DFT results

ZrO2 (polar orthorhombic Pca2₁) doped with Al on 6.25% of the cation sublattice and charge-balanced by vacancies on 1.56% of O sites, (001) film at 0% biaxial strain, one quasi-random Zr30Al2O63 cell, single domain, axis 1 the long one and 3 along the polarization as counted from fluorite | r²SCAN+rVV10 (remark: not checked against measurements) | piezoelectric stress constant e33: -1.34 C/m2 | piezoelectric stress constant e31: -1.20 C/m2 | piezoelectric stress constant e32: -2.03 C/m2 | piezoelectric stress constant e15: -0.15 C/m2 | piezoelectric stress constant e24: 1.08 C/m2
reaction Ir(C2H4)2(acac)* + O* → Ir(CH3C(O)CC(CH3)O)(C2H4)2* + OH* on Ir(111), acac: acetylacetonate | r²SCAN+rVV10//rev-vdW-DF2 (remark: the same calculation in rev-vdW-DF2 missed its lab check; the barrier may be too low, as DFT didn't follow the whole path) | activation barrier from reactants adsorbed at infinite separation: 1.55 eV
I atom transfer from adsorbed SiI3 to the Si-terminated CoSi2(111) surface, leaving SiI2* | harmonic transition-state theory on optB88-vdW//rev-vdW-DF2 (remark: the same calculation in rev-vdW-DF2 missed its lab check on barriers) | log10(k_f/s⁻¹) at 200 °C: 11.7 | log10(k_f/s⁻¹) at 300 °C: 11.8 | log10(k_f/s⁻¹) at 400 °C: 11.9 | lg(k_rev/s⁻¹) at 300 °C, site-normalised, unit coverages: 8.5
gas-phase ion-pair formation e⁻ + CuCp(SMe2) → Cu(SMe2)⁺ + Cp⁻ + e⁻ | r²SCAN-D4//ωB97X-D3(BJ) (remark: not checked against measurements) | E_th (thermochemical, 0 K): 7.55 eV
h-BN on monolayer MoS2, B atom (bonded to 3 N at 1.44 Å; 1.8 Å into the h-BN from the interface) in a stack | HSE06 on HSE06+D3(BJ) geometries (remark: one small model of the interface) | ground-state IAO charge of B: 0.45 e
monoclinic (P21/c) HfO2 with Sc on 3.12% of the cation sites and Ta on 3.12% of the cation sites, stress-free, one quasi-random Hf30ScTaO64 cell | r2SCAN meta-GGA (remark: not checked against measurements) | ΔE relative to the polar Pca2_1 phase: -62.2 meV per formula unit
Al(N(CH3)2)3* + IrCl(CO)3* → Al(N(CH3)2)3Cl* + Ir(CO)3* on the Al/Ir-terminated IrAl(110) surface | r²SCAN+rVV10//rev-vdW-DF2 (remark: this method puts whole depositions too far uphill) | energy of reaction with all species adsorbed separately: -0.54 eV
monoclinic gallia, Y replacing Ga, in its lowest form at each charge | DD-r²SCAN (remark: not checked against measurements) | algebraically smallest eigenvalue of P_ij, the elastic dipole tensor, in the 0 charge state (positive if the crystal expands): 14.0 eV | second-largest principal component of the elastic dipole tensor for charge state 0 (positive if the defect expands the lattice): 15.1 eV | largest eigenvalue of the defect force-dipole tensor at charge 0 (positive when the defect expands the lattice): 18.8 eV